Relaxed structures from a DFT study of Ni on Si's site at the Si core of the 90° Shockley partial in SiC (F-43m)

They can include metastable forms and reference structures, such as a clean host or a free molecule. Learned potentials proposed many of the starting structures, and made any amorphous part.

The defect in the dipole's cell (C288NiSi287, charge -2), relaxed in r2SCAN:
576
Lattice="15.0888 -15.1411 0.0158 16.9147 15.1411 -0.0209 0 0 12.3218" pbc="T T T"
C 8.442 -7.881 0.015
Si 15.607 -7.253 0.006
C 15.642 -5.365 0.005
C 20.925 -5.381 0.007
Si 22.697 -4.786 0.023
Si 6.601 -4.695 0.006
Si 17.428 -4.734 0.003
C 22.75 -2.899 0.025
C 27.846 -2.915 0.007
C 17.534 -2.846 0.001
Si 2.884 -2.196 0.007
C 2.639 -0.307 0.014
C 7.78 -0.326 0.02
Si 6.1 0.364 0.035
C 16.276 2.212 -0.003
C 27.269 2.158 0.004
C 5.881 2.258 0.003
C 11.075 2.351 0.001
Si 18.076 2.841 -0.006
Si 29.046 2.831 -0.008
Si 12.821 2.897 0.003
C 18.154 4.734 0.001
C 23.549 4.683 0.028
C 12.87 4.767 0.009
Si 25.351 5.334 0.004
Si 9.342 5.387 -0.008
Si 14.63 5.376 0.004
Si 19.949 5.354 0.004
C 9.34 7.246 0.002
C 14.638 7.257 0.007
C 19.966 7.253 0.001
Si 11.104 7.852 0.021
Si 16.402 7.888 0
Si 21.756 7.888 0.006
C 11.082 9.717 0.049
C 16.365 9.777 -0.005
C 21.73 9.786 -0.005
Si 12.827 10.356 0.006
Si 18.131 10.41 -0.008
C 18.035 12.301 -0.018
Si 10.881 0.507 0.141
Si 23.54 2.758 0.064
Si 24.52 -2.323 0.171
C 25.056 -0.498 0.606
Si 8.805 0.513 1.225
C 26.592 -0.492 1.315
C 13.056 -12.935 1.544
Si 14.82 -12.295 1.547
C 14.74 -10.407 1.547
C 20.03 -10.364 1.535
Si 11.131 -9.801 1.55
Si 16.51 -9.772 1.546
C 11.129 -7.886 1.545
C 16.491 -7.886 1.545
C 21.773 -7.875 1.543
Si 12.929 -7.25 1.547
Si 18.262 -7.252 1.543
C 12.963 -5.352 1.545
C 18.29 -5.37 1.544
C 7.551 -5.298 1.544
Si 20.063 -4.752 1.546
Si 9.371 -4.656 1.51
Si 14.768 -4.727 1.545
C 20.145 -2.868 1.54
C 14.874 -2.836 1.545
C 9.419 -2.742 1.458
Si 11.333 -2.151 1.526
Si 16.689 -2.203 1.539
C 22.168 -0.38 1.49
C 16.931 -0.318 1.523
Si 18.754 0.311 1.497
Si 30.18 0.313 1.506
C 3.259 2.231 1.534
C 13.651 2.221 1.543
C 18.96 2.201 1.528
C 8.453 2.333 1.493
Si 15.425 2.848 1.541
Si 20.791 2.806 1.533
Si 4.987 2.905 1.517
Si 10.202 2.947 1.532
C 15.498 4.738 1.544
C 20.847 4.711 1.542
C 26.244 4.667 1.538
C 10.223 4.8 1.544
Si 6.697 5.406 1.512
Si 11.99 5.38 1.547
Si 17.276 5.367 1.541
C 17.292 7.26 1.541
C 22.668 7.253 1.548
Si 13.749 7.873 1.548
Si 19.072 7.891 1.54
C 13.715 9.752 1.549
C 19.041 9.788 1.535
Si 15.464 10.396 1.536
Si 20.823 10.433 1.533
C 15.373 12.282 1.522
Si 17.113 12.931 1.52
C 16.896 14.823 1.51
Si 23.544 -7.291 1.553
Si 7.545 -7.227 1.557
C 23.54 -5.442 1.561
Si 25.29 -4.837 1.626
C 3.824 -2.814 1.553
Si 21.918 -2.27 1.554
Si 26.964 -2.328 1.554
Si 5.613 -2.128 1.555
C 11.754 -0.299 1.585
C 5.291 -0.248 1.609
Si 3.479 0.344 1.564
Si 13.494 0.327 1.556
Si 26.268 2.73 1.551
Si 22.654 5.331 1.567
C 11.991 7.246 1.559
C 25.262 -2.992 1.716
C 24.383 2.109 1.656
Si 23.916 0.234 1.868
C 9.129 -0.273 2.932
Si 8.614 -2.095 3.022
C 29.283 -0.335 3.009
Si 21.333 0.27 3.019
Si 27.404 0.266 2.962
Si 7.579 2.956 3.02
C 7.577 4.812 3.05
C 15.715 -12.926 3.089
Si 17.467 -12.285 3.091
C 12.052 -10.422 3.087
C 17.395 -10.401 3.088
Si 13.836 -9.781 3.087
Si 19.151 -9.759 3.083
C 8.443 -7.885 3.094
C 13.823 -7.887 3.086
C 19.13 -7.886 3.085
Si 15.607 -7.255 3.085
Si 20.893 -7.269 3.083
Si 10.237 -7.229 3.084
C 15.642 -5.366 3.085
C 20.9 -5.412 3.087
C 10.258 -5.308 3.072
Si 22.665 -4.843 3.093
Si 12.079 -4.702 3.086
Si 17.428 -4.734 3.084
Si 6.656 -4.63 3.087
C 22.673 -3.017 3.09
C 27.849 -2.901 3.101
C 12.166 -2.807 3.096
C 17.53 -2.848 3.081
C 6.648 -2.662 3.083
Si 2.868 -2.196 3.084
Si 14.022 -2.19 3.091
Si 19.318 -2.222 3.078
C 2.611 -0.307 3.086
C 14.3 -0.308 3.109
C 19.541 -0.334 3.057
Si 0.823 0.323 3.07
Si 10.883 0.348 3.099
Si 16.101 0.322 3.084
C 11.024 2.241 3.066
C 16.289 2.212 3.079
C 21.657 2.158 3.096
C 27.245 2.164 3.063
C 5.821 2.358 3.07
Si 18.086 2.841 3.074
Si 29.035 2.82 3.059
Si 12.795 2.854 3.079
C 12.851 4.738 3.086
C 18.162 4.736 3.079
C 23.547 4.683 3.128
Si 25.352 5.33 3.085
Si 9.342 5.401 3.076
Si 14.621 5.362 3.083
Si 19.957 5.359 3.082
C 14.631 7.246 3.086
C 9.338 7.257 3.085
C 19.978 7.266 3.079
Si 11.107 7.848 3.103
Si 16.397 7.882 3.08
Si 21.773 7.907 3.083
C 11.091 9.702 3.13
C 16.36 9.771 3.076
C 21.764 9.83 3.073
Si 12.827 10.359 3.094
Si 18.125 10.407 3.072
C 18.025 12.295 3.062
Si 14.467 12.917 3.054
Si 6.009 0.503 3.191
Si 23.53 2.76 3.185
Si 24.353 -2.346 3.268
C 23.844 -0.513 3.731
Si 8.105 0.514 4.231
C 22.302 -0.5 4.405
C 26.735 -0.38 4.547
C 8.437 2.325 4.55
C 13.04 -12.938 4.623
Si 14.812 -12.3 4.628
C 14.736 -10.41 4.63
C 20.03 -10.362 4.634
Si 11.15 -9.78 4.629
Si 16.507 -9.774 4.629
C 11.14 -7.876 4.623
C 16.488 -7.888 4.628
C 21.775 -7.874 4.624
Si 18.258 -7.255 4.627
Si 23.545 -7.281 4.64
Si 7.545 -7.23 4.634
Si 12.934 -7.247 4.625
C 12.969 -5.352 4.624
C 18.284 -5.377 4.627
C 23.542 -5.425 4.646
C 7.55 -5.301 4.628
Si 20.056 -4.764 4.626
Si 9.367 -4.663 4.622
Si 14.772 -4.727 4.626
C 20.131 -2.89 4.622
C 3.808 -2.831 4.619
C 14.88 -2.841 4.627
C 9.407 -2.738 4.62
Si 21.9 -2.326 4.613
Si 26.959 -2.272 4.632
Si 16.691 -2.204 4.623
Si 5.579 -2.142 4.618
C 16.932 -0.318 4.625
Si 3.421 0.335 4.639
Si 13.443 0.337 4.648
Si 18.734 0.315 4.606
Si 30.156 0.31 4.571
C 3.255 2.229 4.621
C 13.644 2.222 4.622
C 18.949 2.206 4.618
Si 15.426 2.845 4.619
Si 20.772 2.82 4.621
Si 26.338 2.808 4.636
Si 4.982 2.909 4.62
Si 10.196 2.902 4.599
C 15.497 4.736 4.622
C 20.84 4.722 4.627
C 26.28 4.711 4.62
C 10.216 4.771 4.611
Si 22.647 5.342 4.648
Si 6.698 5.406 4.598
Si 11.985 5.369 4.628
Si 17.276 5.364 4.619
C 11.988 7.238 4.639
C 17.291 7.257 4.62
C 22.665 7.259 4.628
Si 13.748 7.866 4.627
Si 19.071 7.887 4.619
C 13.716 9.743 4.628
C 19.038 9.781 4.612
Si 15.463 10.396 4.615
Si 20.818 10.423 4.61
C 15.37 12.287 4.601
Si 17.111 12.932 4.6
C 16.889 14.825 4.585
Si 25.299 -4.825 4.685
C 25.277 -2.973 4.74
Si 11.3 -2.151 4.652
C 5.161 -0.281 4.668
C 11.605 -0.27 4.691
C 24.557 2.142 4.741
Si 24.987 0.26 4.953
C 7.806 -0.292 5.91
Si 21.506 0.261 6.05
Si 8.32 -2.138 6.087
C 19.63 -0.337 6.104
C 29.362 -0.339 6.127
Si 27.568 0.264 6.081
C 21.688 2.159 6.138
C 5.88 2.252 6.139
Si 7.594 2.941 6.101
C 7.578 4.797 6.128
C 18.031 12.299 6.143
Si 14.471 12.908 6.143
C 15.715 -12.927 6.172
Si 17.469 -12.287 6.175
C 12.055 -10.415 6.171
C 17.398 -10.4 6.171
Si 13.838 -9.777 6.171
Si 19.155 -9.75 6.17
C 8.442 -7.884 6.175
C 13.822 -7.884 6.168
C 19.138 -7.874 6.169
Si 15.607 -7.253 6.169
Si 20.906 -7.256 6.167
Si 10.24 -7.239 6.164
C 15.642 -5.365 6.168
C 20.925 -5.381 6.17
C 10.27 -5.332 6.151
Si 22.696 -4.785 6.185
Si 6.603 -4.697 6.167
Si 12.086 -4.711 6.165
Si 17.428 -4.733 6.166
C 22.75 -2.899 6.186
C 27.846 -2.916 6.168
C 6.524 -2.809 6.157
C 12.187 -2.821 6.169
C 17.534 -2.845 6.164
Si 2.878 -2.196 6.168
Si 14.024 -2.197 6.168
Si 19.33 -2.219 6.155
C 2.626 -0.308 6.194
C 14.282 -0.314 6.177
Si 0.819 0.322 6.165
Si 16.083 0.322 6.16
Si 6.053 0.355 6.16
C 16.277 2.212 6.162
C 27.269 2.158 6.166
C 11.08 2.352 6.15
Si 18.077 2.841 6.157
Si 23.54 2.757 6.225
Si 29.046 2.831 6.155
Si 12.828 2.898 6.161
C 18.154 4.734 6.162
C 23.549 4.683 6.188
C 12.87 4.768 6.167
Si 25.351 5.333 6.164
Si 9.345 5.388 6.15
Si 14.631 5.377 6.164
Si 19.949 5.354 6.166
C 9.339 7.245 6.159
C 14.638 7.257 6.167
C 19.967 7.254 6.162
Si 11.104 7.852 6.182
Si 16.402 7.887 6.16
Si 21.756 7.888 6.166
C 11.081 9.716 6.209
C 16.364 9.776 6.156
C 21.731 9.788 6.154
Si 12.827 10.355 6.167
Si 18.129 10.409 6.152
Si 24.52 -2.323 6.332
Si 10.911 0.501 6.274
C 25.056 -0.498 6.767
Si 8.799 0.51 7.241
C 26.591 -0.493 7.476
C 9.392 -2.738 7.614
C 8.462 2.324 7.603
C 13.056 -12.935 7.707
Si 14.821 -12.295 7.712
C 14.74 -10.407 7.71
C 20.041 -10.382 7.7
Si 11.131 -9.801 7.712
Si 16.51 -9.772 7.711
C 11.129 -7.887 7.708
C 16.491 -7.886 7.708
C 21.777 -7.887 7.703
Si 12.928 -7.251 7.71
Si 18.262 -7.253 7.708
Si 23.545 -7.296 7.715
Si 7.544 -7.232 7.717
C 12.963 -5.353 7.71
C 18.29 -5.371 7.707
C 23.54 -5.445 7.721
C 7.547 -5.306 7.703
Si 20.063 -4.753 7.709
Si 9.363 -4.659 7.67
Si 14.767 -4.728 7.708
C 20.146 -2.869 7.702
C 3.823 -2.817 7.71
C 14.874 -2.838 7.712
Si 21.919 -2.271 7.716
Si 26.964 -2.329 7.715
Si 5.612 -2.158 7.72
Si 16.689 -2.204 7.703
Si 11.312 -2.145 7.693
C 22.169 -0.38 7.651
C 16.931 -0.319 7.691
Si 3.503 0.34 7.727
Si 13.465 0.329 7.73
Si 18.753 0.311 7.661
Si 30.179 0.312 7.672
C 3.278 2.225 7.697
C 13.64 2.221 7.707
C 18.959 2.2 7.691
Si 26.268 2.729 7.713
Si 15.419 2.846 7.704
Si 20.791 2.805 7.695
Si 5.013 2.883 7.684
Si 10.202 2.951 7.68
C 15.495 4.737 7.705
C 20.846 4.71 7.704
C 26.244 4.666 7.699
C 10.222 4.802 7.698
Si 22.653 5.329 7.727
Si 6.707 5.39 7.68
Si 11.989 5.381 7.707
Si 17.274 5.366 7.702
C 11.99 7.246 7.718
C 17.291 7.259 7.702
C 22.666 7.25 7.708
Si 13.748 7.873 7.709
Si 19.071 7.889 7.7
C 13.715 9.751 7.71
C 19.04 9.786 7.695
Si 15.464 10.395 7.697
Si 20.822 10.428 7.693
C 15.373 12.282 7.684
Si 17.113 12.931 7.683
C 16.894 14.822 7.68
Si 25.289 -4.838 7.787
C 5.366 -0.268 7.771
C 11.703 -0.287 7.765
C 24.382 2.108 7.817
C 25.262 -2.994 7.876
Si 23.916 0.234 8.029
C 8.948 -0.254 8.918
Si 27.403 0.266 9.124
C 15.725 -12.927 9.249
C 12.051 -10.422 9.249
C 17.401 -10.405 9.249
Si 13.836 -9.781 9.249
Si 19.16 -9.77 9.246
C 13.822 -7.888 9.247
C 19.134 -7.894 9.246
Si 15.607 -7.255 9.247
Si 20.897 -7.278 9.245
Si 10.234 -7.225 9.245
C 15.643 -5.368 9.246
C 20.902 -5.418 9.248
C 10.252 -5.301 9.233
Si 12.074 -4.698 9.247
Si 17.428 -4.735 9.246
Si 6.647 -4.647 9.248
C 17.531 -2.849 9.242
C 6.627 -2.705 9.239
Si 2.876 -2.2 9.248
Si 19.319 -2.223 9.239
Si 8.543 -2.076 9.177
C 2.642 -0.309 9.248
C 19.543 -0.335 9.218
C 29.281 -0.336 9.171
Si 0.838 0.323 9.231
Si 16.089 0.321 9.247
Si 21.334 0.27 9.181
C 16.281 2.211 9.241
C 27.244 2.164 9.225
C 5.873 2.302 9.229
C 11 2.257 9.225
Si 18.082 2.839 9.235
Si 29.035 2.821 9.221
Si 7.634 2.89 9.21
Si 12.775 2.854 9.241
C 12.846 4.739 9.247
C 18.158 4.734 9.24
C 7.587 4.778 9.206
Si 25.351 5.33 9.246
Si 9.343 5.391 9.241
Si 14.617 5.361 9.245
Si 19.954 5.356 9.243
C 14.63 7.246 9.247
C 9.338 7.251 9.245
C 19.975 7.262 9.24
Si 16.397 7.881 9.242
Si 21.769 7.902 9.245
C 16.361 9.771 9.237
C 21.757 9.82 9.234
Si 18.127 10.407 9.233
C 18.03 12.297 9.223
Si 14.466 12.917 9.216
Si 17.48 -12.289 9.254
C 8.441 -7.886 9.255
Si 22.666 -4.846 9.255
C 22.673 -3.019 9.251
C 27.849 -2.902 9.263
C 12.154 -2.803 9.257
Si 14.011 -2.191 9.253
C 14.278 -0.309 9.273
Si 10.752 0.38 9.257
C 21.657 2.158 9.257
Si 23.529 2.759 9.346
C 23.546 4.682 9.289
Si 11.106 7.845 9.265
C 11.09 9.7 9.291
Si 12.826 10.358 9.256
Si 24.353 -2.347 9.429
Si 6.128 0.463 9.355
C 23.844 -0.514 9.892
Ni 8.141 0.38 10.485
C 22.303 -0.501 10.565
C 26.734 -0.38 10.708
Si 30.158 0.31 10.729
C 16.895 14.824 10.74
C 13.042 -12.938 10.781
Si 14.815 -12.3 10.787
C 14.737 -10.411 10.789
C 20.042 -10.38 10.788
Si 11.149 -9.778 10.79
Si 16.508 -9.775 10.788
C 11.138 -7.873 10.783
C 16.488 -7.889 10.787
C 21.78 -7.886 10.784
Si 18.259 -7.257 10.784
Si 23.547 -7.286 10.801
Si 7.544 -7.23 10.796
Si 12.933 -7.245 10.785
C 12.968 -5.352 10.782
C 18.285 -5.378 10.786
C 23.543 -5.428 10.807
C 7.546 -5.306 10.789
Si 20.057 -4.766 10.785
Si 25.299 -4.827 10.846
Si 14.771 -4.728 10.785
Si 9.355 -4.646 10.78
C 20.132 -2.892 10.783
C 3.814 -2.829 10.782
C 14.879 -2.842 10.784
C 9.38 -2.713 10.775
Si 21.901 -2.327 10.773
Si 26.958 -2.272 10.793
Si 5.596 -2.157 10.783
Si 16.69 -2.205 10.782
Si 11.27 -2.143 10.807
C 5.247 -0.285 10.82
C 11.525 -0.259 10.842
C 16.932 -0.32 10.781
Si 3.468 0.337 10.792
Si 13.402 0.34 10.801
Si 18.734 0.315 10.764
C 3.276 2.226 10.778
C 13.629 2.223 10.782
C 18.947 2.205 10.778
C 8.445 2.341 10.754
Si 15.416 2.844 10.779
Si 20.771 2.819 10.782
Si 26.338 2.809 10.797
Si 5.016 2.886 10.786
Si 10.172 2.902 10.775
C 15.493 4.735 10.783
C 20.839 4.72 10.788
C 26.279 4.711 10.782
C 10.222 4.779 10.778
Si 22.646 5.341 10.809
Si 6.713 5.386 10.758
Si 11.983 5.371 10.791
Si 17.273 5.363 10.78
C 11.99 7.241 10.801
C 17.29 7.256 10.781
C 22.664 7.258 10.79
Si 13.748 7.867 10.789
Si 19.07 7.886 10.78
C 13.718 9.744 10.789
C 19.038 9.781 10.773
Si 15.464 10.397 10.776
Si 20.819 10.422 10.774
C 15.372 12.288 10.762
Si 17.115 12.932 10.761
C 25.277 -2.974 10.901
C 24.556 2.142 10.902
Si 24.987 0.26 11.114
Si 21.507 0.261 12.21
Si 27.568 0.265 12.241
C 15.717 -12.927 12.327
Si 17.471 -12.287 12.329
C 12.055 -10.415 12.331
C 17.399 -10.4 12.327
Si 13.838 -9.777 12.33
Si 19.157 -9.75 12.321
C 13.822 -7.883 12.327
C 19.139 -7.874 12.323
Si 20.908 -7.257 12.323
Si 10.239 -7.234 12.322
C 10.267 -5.324 12.308
Si 12.085 -4.708 12.32
C 6.52 -2.816 12.32
C 12.185 -2.819 12.316
Si 14.022 -2.196 12.321
Si 19.33 -2.22 12.314
Si 8.311 -2.107 12.282
C 14.279 -0.312 12.317
C 19.63 -0.338 12.263
C 29.363 -0.339 12.284
Si 0.828 0.322 12.315
Si 16.081 0.322 12.31
C 21.688 2.159 12.298
Si 7.606 2.925 12.268
C 7.577 4.797 12.306
Si 14.472 12.908 12.303
